Compound, Space group, Case, measured, Functional, Result
B19 RhMo, "Pmma, #51", -, -, DFT (r2SCAN), TDDFT reflectance at 58.4 nm 32.1 %; TDDFT reflectance at 30.4 nm 3.33 %; TDDFT absorption depth at 58.4 nm 4.4 nm; TDDFT absorption depth at 30.4 nm 6.5 nm
AuAgBr2, "C2, #5", -, -, DFT (r2SCAN), magnetic moment per atom 0.00 μ_B/atom
PbTl4RhPr, "P4/mmm, #123", -, -, DFT-PBEsol, average linear CTE at 300 K from full quasi-harmonic PBEsol calculations 19.3 ppm/°C; fraction of the positive contribution to thermal expansion canceled by modes with negative Grüneisen parameters at 300 K (PBEsol) 0.0 %
CdZnC2O6, "P-1, #2", -, -, "r2SCAN, harmonic", "r2SCAN frequency of the lowest optical mode at Γ (negative values denote imaginary frequencies) 85 1/cm; highest optical phonon frequency at the Gamma point calculated with r2SCAN without LO/TO splitting 1502 1/cm; minimum r2SCAN phonon frequency at cell-doubling zone-boundary points (negative if imaginary) 58 1/cm; max. imag. phonon freq. (r2SCAN, listed as negative, 0 if none) 0 1/cm; phonon cutoff frequency from r2SCAN 1565 1/cm; ⟨ω_ph⟩ (r2SCAN) 544 1/cm"
hexagonal In2ZnS4, "P3m1, #156", -, "In2ZnS4 ((III)a layered polytype, R3m): density 4.42 g/cm³", r2SCAN+rVV10, mass per unit volume 4.42 g/cc; signed distance to the hull of all other phases (positive above) 78 meV atom⁻¹; cohesion energy 3.51 eV atom⁻¹
PdMo4Nb5, "P4/mmm, #123", "wavelength: 633, thickness: 10", -, "r2SCAN, for the best-conducting or the mean polarisation", energy ħω_pl of the lowest plasma resonance (highest-conductivity or mean polarisation) 11.19 eV
GePBr7, "R3m, #160", -, -, r2SCAN+rVV10, magnetic moment per atom 0.00 μ_B/atom
Ni5LaSb3, "Pnma, #62", -, -, DFT (r2SCAN), formation energy -0.42 eV atom⁻¹